Simulation summary

crystal, symmetry, system, method, remark, result
YCo(CN)6, P63/mmc, -, DFT-HSE06, -, calculated bandgap energy 6.1 eV
monoclinic In₂₄As₇PO₅₆, C2, -, DFT-r2SCAN, -, ρ_calc 7.03 g/cm³; decomposition energy (negative if stable) 44 meV atom⁻¹; cohesive energy per atom 4.42 eV atom⁻¹
Hf2SnN MAX phase, P63/mmc, -, r2SCANh, -, volume 17 Å3/atom
trigonal CaMg₃Al₈, P3m1, (0001)-oriented surface, DFT-r2SCAN, "on the Mg side of (0001), next to Al and Mg", r2SCAN final-state (FS) energy of H₂O split into neighbouring adsorbates -1.50 eV
orthorhombic LiTmSiO₄, Pnma, -, DFT-r2SCAN, -, volume 12 Å3/atom
orthorhombic CaY₅Ag₆, Cmmm, (1 0 0)-oriented surface, DFT-r2SCAN, -, surface energy γ 1.0 J/m^2
triclinic MnAu₃(BrO₃)₆, P1̄, -, DFT-r2SCAN, the magnetic order is undecided, net spin moment 0.1 μB per atom
tetragonal Ga₂BiSb, I4̄2d, -, DFT-r2SCAN, -, ΔEf -0.1 eV atom⁻¹
trigonal Li₇Ti₇Nb₅O₃₀, P3, -, DFT-HSE06, -, calculated lowest direct bandgap 4.04 eV
triclinic Pt₄Te₃I₄, P1̄, -, r2SCAN+rVV10, -, ρ_calc 8.21 g/cm³; decomposition energy (negative if stable) 60 meV atom⁻¹; cohesive energy per atom 3.69 eV atom⁻¹
β-PtO₂, -, Heᵢ, DFT-r2SCAN, -, ΔM_tot of the cell on adding one He atom 0.00 Bohr magnetons
monoclinic HfGe₂O₆, C2/c, Va_O⁰, DFT-r2SCAN, -, net moment change per monovacancy (ΔM_vac) 0.00 Bohr magnetons
monoclinic Ba₃Ga₂O₆, C2/c, -, DFT-r2SCAN, -, compression modulus 71 GPa
triclinic Mn₇As₁₀O₁₈Cl₈, P1̄, -, r2SCAN+U+rVV10, -, compression modulus 26 GPa
monoclinic Cu₃Ga₃Te₄Se₂, C2, Ag_Cu, "the study of a defect (r2SCAN+rVV10, against HSE06's band edges)", -, "defect formation energy E_f (EF at midgap, most favorable chemical potentials) 0.11 eV"
triclinic BiNiO(AsO₄), P1̄, -, r2SCAN+U+rVV10, -, ΔEf -1.5 eV atom⁻¹
trigonal Ga₃₆AsN₃₅, P3m1, -, r2SCANh, -, volume 12 Å3/atom
orthorhombic LiSi₂N₃, Cmc2₁, -, DFT-r2SCAN, -, self-trapped electron level depth 2.78 eV; self-trapping energy of the electron polaron 0.60 eV; electron self-trapping energy at a metal or metalloid site 0.00 eV
rhombohedral ZnGaPS, R3m, -, DFT-HSE06, -, calculated lowest direct bandgap 2.90 eV
tetragonal PbTe₂, I4/mcm, (1 0 1)-oriented surface, r2SCAN+rVV10, -, surface energy γ 0.4 J/m^2
tetragonal SiS₂, I4̄2d, (1 1 0)-oriented surface, r2SCAN+rVV10, about 0.6 eV less on a face of like energy, electron affinity (semilocal DFT) 4.21 eV; ionisation energy I at the semilocal level 7.53 eV
HgCd2Se3, Cc, Na on Cd's site, "r2SCAN+rVV10, against HSE06's band edges", -, "donor level below the CBM 0.69 eV; acceptor ionization energy 0.25 eV; deepest defect transition level, from the nearer of the VBM and CBM 0.25 eV"
Sr2PdO3, Immm, -, G0W0@r2SCAN, -, "minimum direct G0W0 band gap (r2SCAN starting point) 2.55 eV; energy difference between the lowest direct and fundamental quasiparticle gaps (G₀W₀, r²SCAN starting point) 0.39 eV"
orthorhombic BaCuBr₃, Pnma, (0 0 1)-oriented surface, r2SCAN+rVV10, -, surface energy γ 0.2 J/m^2